DFT results

When an O atom (bonded to 1 In and 2 Ga at 1.86 to 2.09 Å) in InGaZnO4 quenched into the amorphous state at 270 K ps⁻¹ (defect-free, quenched sample 3) is calculated with LAK on r2SCAN geometries (remark: such values missed their lab check; a learned potential made the glass), the nuclear quadrupole coupling constant C_Q of ¹⁷O is 5.29 MHz.